- β-Ga2O3 [C2/m], Hf on Ga's site next to a vacancy of Ga, charge 0, spin 1, on the Ga site with 4 O at a mean 1.84 Å and the Ga site with 4 O at a mean 1.84 Å, about C2h symmetry, nucleus: O with 2 Ga at 1.98 to 1.99 Å, with the most spin, mean of 2 alike: PBEsol on HSE06 geometries isotropic ¹⁷O hyperfine coupling a -13.2 MHz, axial ¹⁷O hyperfine coupling b (A∥ = a + 2b) -57.0 MHz, quadrupole coupling eQVzz/h of ¹⁷O -11.5 MHz, net spin on the atom (in its Voronoi cell) 0.793 electrons
- alpha-aluminium oxide, pair made of Hf incorporated on the Al sublattice and Ca incorporated on the Al sublattice, charge -1, spin 1/2, about C3 symmetry, nucleus: O with 3 Al at 1.83 to 1.97 Å and 1 Hf at 2.06 Å, 2.06 Å from the atom with the most spin, mean of 3 alike: HSE06 hybrid DFT isotropic ¹⁷O hyperfine coupling a 1.53 MHz, axial ¹⁷O hyperfine coupling b (A∥ = a + 2b) -2.96 MHz, quadrupole coupling eQVzz/h of ¹⁷O 2.62 MHz, field-gradient asymmetry η 0.88, net spin on the atom (in its Voronoi cell) 0.042 electrons, net p spin on the atom (in its PAW sphere) 0.006 electrons
- monoclinic HfO2 [P21/c], In on Hf's site next to Zr on Hf's site, charge 0, spin 1/2, about C1 symmetry, nucleus: O with 2 Hf at 2.03 to 2.08 Å and 1 In at 2.09 Å, 2.72 Å from the atom with the most spin: PBEsol on HSE06 geometries isotropic ¹⁷O hyperfine coupling a -4.82 MHz, axial ¹⁷O hyperfine coupling b (A∥ = a + 2b) -5.63 MHz, quadrupole coupling eQVzz/h of ¹⁷O -2.43 MHz, net spin on the atom (in its Voronoi cell) 0.034 electrons
- monoclinic zirconium oxide, pair made of an O interstitial and Si incorporated on the Zr sublattice, charge +1, spin 1/2, about C1 symmetry, nucleus: O with 1 O at 1.32 Å, 1 Si at 1.85 Å and 1 Zr at 2.71 Å, part of the defect and with the most spin: HSE06 hybrid DFT isotropic ¹⁷O hyperfine coupling a -48.1 MHz, axial ¹⁷O hyperfine coupling b (A∥ = a + 2b) -95.9 MHz, net spin on the atom (in its Voronoi cell) 0.524 electrons, net s spin on the atom (in its PAW sphere) 0.009 electrons, net p spin on the atom (in its PAW sphere) 0.457 electrons
- HfZrO4 (hafnium zirconate) [Pc, No. 7], pair made of W incorporated on the Hf sublattice and Al incorporated on the Zr sublattice, polar orthorhombic phase, Hf and Zr in alternate (001) planes, charge 0, spin 1/2, about C1 symmetry, nucleus: O with 1 W at 2.06 Å, 2 Zr at 2.12 to 2.24 Å, 1 Hf at 2.35 Å and 1 O at 2.37 Å, 2.06 Å from the atom with the most spin: HSE06 hybrid DFT isotropic ¹⁷O hyperfine coupling a 0.07 MHz, axial ¹⁷O hyperfine coupling b (A∥ = a + 2b) -5.95 MHz, quadrupole coupling eQVzz/h of ¹⁷O -3.09 MHz, field-gradient asymmetry η 0.15, net spin on the atom (in its Voronoi cell) 0.039 electrons, net p spin on the atom (in its PAW sphere) 0.013 electrons
- cubic yttrium(III) oxide [Ia-3, No. 206], Zn incorporated on the Y sublattice, charge +1, spin 1, on the Y site with 6 O at a mean 2.28 Å, about C2 symmetry, nucleus: O with 1 Zn at 2.17 Å and 3 Y at 2.32 to 2.38 Å, 2.94 Å from the atom with the most spin, mean of 2 alike: DD-PBE0 on HSE06 geometries (remark: a lower, rearranged state exists) isotropic ¹⁷O hyperfine coupling a -5.20 MHz, axial ¹⁷O hyperfine coupling b (A∥ = a + 2b) 3.20 MHz, quadrupole coupling eQVzz/h of ¹⁷O -3.62 MHz, net spin on the atom (in its Voronoi cell) 0.071 electrons
- rock-salt magnesium monoxide, Os incorporated on the Mg sublattice, charge +3, spin 3/2, about Oh symmetry, nucleus: O with 1 Os at 1.96 Å and 5 Mg at 2.17 to 2.33 Å, 1.96 Å from the atom with the most spin, mean of 6 alike: HSE06 hybrid DFT isotropic ¹⁷O hyperfine coupling a -3.47 MHz, axial ¹⁷O hyperfine coupling b (A∥ = a + 2b) 4.30 MHz, quadrupole coupling eQVzz/h of ¹⁷O -4.04 MHz, field-gradient asymmetry η 0.00, net spin on the atom (in its Voronoi cell) 0.141 electrons, net s spin on the atom (in its PAW sphere) 0.002 electrons